Computed values

- MgTa2S4 (space group Pnnm): hybrid DFT (HSE06) enthalpy of formation -1.37 eV per atom
- Tc5Si3 (space group No. 140): DFT (PBEsol) atomic volume 13.2 Å³/atom
- Ta3Re2B2 (space group Cmmm): r2SCAN, harmonic lowest Γ-point optical phonon frequency (r2SCAN, negative if imaginary) 113 cm-1, highest Γ-point phonon frequency without LO-TO splitting (r2SCAN) 649 cm-1, r2SCAN minimum phonon frequency ω_min over cell-doubling modes (< 0 if imaginary) 61 cm-1, frequency of the most unstable phonon mode from r2SCAN (negative, or 0 if all modes are stable) 0 cm-1, highest r2SCAN phonon frequency 695 cm-1, first moment of the normalized r2SCAN phonon density of states 289 cm-1
- Ca2LuInTe4 (space group No. 65), temperature: 300: DFT (r2SCAN) c-axis lattice thermal conductivity at 300 K from the Boltzmann transport equation with r2SCAN 2.73 W/(m K)
- LaIr3B2 (space group P6/mmm): hybrid DFT (HSE06) density 14.96 g/cm3, energy above the convex hull of competing phases 33 meV/atom
- ZrN (space group No. 194): r2SCAN+rVV10 density 7.29 g/cm3, energy above the convex hull of competing phases 58 meV/atom, crystal binding energy relative to isolated atoms 7.37 eV per atom, total DOS at the Fermi energy 0.25 per eV per atom [expt.: ZrN (NaCl type, Fm-3m): cohesive energy 7.25 eV per atom; ZrN (fcc, Fm-3m): density 7.32 g/cm³]
- Sr4Ga6O12Te (space group No. 217): DFT (r2SCAN) shear modulus G 23 GPa, modulus of elasticity in tension 63 GPa
- BaTeF6 (space group No. 148): hybrid DFT (HSE06) theoretical Eg^dir 5.07 eV